Calculated properties

* ScTi2Ru3 in P4/mmm, (101) surface, 11.7 Å film: DFT (r2SCAN) N(E) within ~0.2 eV of EF 0.412 states/eV per atom
* monoclinic TaMo₂S₃Se₃ in #8, sheet, 1-layer-thick film: r2SCAN-L N(E) within ~0.2 eV of EF 0.354 states/eV per atom
* MnNb2S6 in C2/m, sheet, 2 layers: hybrid DFT (HSE06) (remark: not the ground state) N(E) within ~0.2 eV of EF 0.184 states/eV per atom, electron spin polarization in an energy window around EF -81.77 %, max. atomic spin moment ms 3.518 μB
* tetragonal YZn₂Ga₂ in #129, (100) facet, 8.1 Å slab: HSE12s N(E) within ~0.2 eV of EF 0.370 states/eV per atom
* Pd4Cu in I4/mmm, (110) surface, 7.7 Å film: DFT (r2SCAN) N(E) within ~0.2 eV of EF 1.471 states/eV per atom
* MnP-type PdGe in #62, (110) facet, 7.6 Å slab: hybrid DFT (HSE06) (remark: doubtful) N(E) within ~0.2 eV of EF 0.322 states/eV per atom
* Pd₈In, (110) film, around 12 Å thick, {100} surface in the parent cubic setting: SCAN+rVV10 N(E) within ~0.2 eV of EF 1.171 states/eV per atom
* cubic ScIrCoIn in #216, (110) facet, 6.7 Å slab: DFT (r2SCAN) N(E) within ~0.2 eV of EF 0.709 states/eV per atom
* ZrWSi, (001) film, roughly 8 angstroms thick, using the ordered phase's crystallographic axes, outermost zirconium atoms replaced by titanium: vdW-DF-cx N(E) within ~0.2 eV of EF 0.687 states/eV per atom
* rhombohedral Ge₆SiC in #160: r2SCAN+SOC N(E) within ~0.2 eV of EF 0.058 states/eV per atom
* tetragonal IrPd₃ in #139: r2SCAN+SOC N(E) within ~0.2 eV of EF 1.327 states/eV per atom, ⟨vF⟩ 2.450 10⁵ m/s
* hexagonal Ti₅Ta in #189: hybrid DFT (HSE06) N(E) within ~0.2 eV of EF 0.930 states/eV per atom